compound & case & functional & remark & In 3d5/2 binding energy shift relative to the substrate peak [eV] \\
\hline
bare bixbyite In2O3(111) & surface In atom (bonded to 5 O, and to F of the adsorbate; 1.0 Å below the adsorbate-free surface's top heavy atom; one of 2 alike) beside intact adsorbed MoF6, coverage 0.56 per nm² & PBEsol ΔSCF on r2SCAN+rVV10 geometries & its lab check passed, but had no case like this; partly dissociated, with a bond stretched by over 18%; at best metastable, as a reacted form is lower; a bond of the surface opens & 0.12 \\